Simulation summary

- Ti4Zn (I4/mmm), -1.2% biaxial strain in the (100) plane: r2SCAN meta-GGA density of states within about 0.2 eV of the Fermi level 1.206 states/eV per atom, energy relative to the unstrained cell 3.309 meV/atom, mean in-plane stress, positive in tension -2.463 GPa